1. half-Heusler TiNiPb (F-43m): r²SCAN bulk modulus K 125 GPa
2. berlinite (AlPO4) (P3_121): r²SCAN bulk modulus K 33 GPa [lab value: bulk modulus = 36 GPa (berlinite, single crystal, isothermal, pressure derivative assumed 4, static compression)]
3. Sm2Rh7 intermetallic (R-3m): GGA-PBE bulk modulus K 165 GPa
4. Zr2TiBi3 intermetallic (P6_3/mmc): r²SCAN bulk modulus K 84 GPa
5. lanthanum scandium tantalum nitride LaScTa2N5 (Cmcm): GGA-PBE bulk modulus K 214 GPa
6. TaO2F (P4/mmm): r²SCAN+rVV10 bulk modulus K 195 GPa [lab value: TaO2F (Pm-3m): bulk modulus = 36 GPa]
7. α-Nb2C (Pnma): r²SCAN bulk modulus K 238 GPa
8. LaNiGa3 (I4mm): r²SCAN bulk modulus K 92 GPa
9. tungsten cobalt phosphide WCoP (Pnma): r²SCAN bulk modulus K 290 GPa
10. Mg7Bi (Fm-3m): r²SCAN+rVV10 bulk modulus K 42 GPa
11. KSc2F7 (Cmmm): r²SCAN bulk modulus K 83 GPa
12. La3SiCl3 (Pm-3m), non-spin-polarized: r²SCAN bulk modulus K 53 GPa
13. Ti3Ni4Al (Im-3m): GGA-PBE bulk modulus K 160 GPa
14. Tl3PaSe4 (P2/c): r²SCAN+rVV10 bulk modulus K 33 GPa
15. rubidium cobalt oxide RbCoO2 (Cmcm): r²SCAN+rVV10 bulk modulus K 40 GPa
16. scandium cobalt carbide ScCo2C2 (P6_3/mmc): r²SCAN bulk modulus K 237 GPa